| Formula | Case | Theory | Remark | Result |
|---|---|---|---|---|
| hydroxyl-terminated α-Al2O3(0001) at a bridging OH coverage of 15.3 nm⁻² | Al atom (in AlBr2; bonded to 2 Br, and to 3 O of the surface) of the adsorbed product of the step O-H* + AlBr3 → O-AlBr2* + HBr, coverage 0.73 per nm² | PBEsol ΔSCF on r2SCAN+rVV10 geometries | its lab check passed, but had no case like this; the product may have lower forms | core-level Al 2p3/2 binding-energy shift (relative to the substrate's own line) 1.12 eV |
| bare AlN(10-10) | surface Al atom (bonded to 3 N, and to F of the adsorbate; 0.1 Å above the adsorbate-free surface's top heavy atom; one of 3 alike) beside reacted hexafluorobutadiene (split into 3 × F (on Al) and C4F3 (on Al and N)), coverage 1.08 per nm² | PBEsol ΔSCF on r2SCAN+rVV10 geometries | its lab check passed, but had no case like this; other products may be lower | core-level Al 2p3/2 binding-energy shift (relative to the substrate's own line) 0.50 eV |
| a-HfO2 with F coverage of 6.7 nm⁻² | Al atom (bonded to 3 Cl, and to F of the surface) of intact adsorbed AlCl3, coverage 0.84 per nm² | HSE06 ΔSCF on r2SCAN+rVV10 geometries | not checked against measurements; one small patch, and a learned potential made the glass; the surface is metastable, as it has a lower form | core-level Al 2p3/2 binding-energy shift (relative to Al bonded to 3 Cl in gaseous AlCl3) -0.85 eV |